compound	space group	system	method	remark	result
ZnInGaO4	R3m	Ge on Zn's site, ordered model, charge +2, no free-carrier scattering, 1e20 defects/cm³, 300 K, relaxation-time approximation	HSE06 (partly with r2SCAN force constants) + T-matrix and Boltzmann transport	the same calculation in r2SCAN missed its lab check on dopants that give free carriers; the defect's scattering is probably a little low; the real, disordered material conducts heat much less well	phonon mean-free-path threshold below which 50% of heat conduction occurs 190 nm
reaction of TaH₂Cl₃ with H₂ to form TaH₃Cl₂ and HCl in the gas phase	-	-	ωB97X-D3(BJ)	-	change in entropy from reactants to products at 298 K and 1 bar 32.0 J/(mol K); vibrational zero-point term in ΔrH 3.6 kJ/mol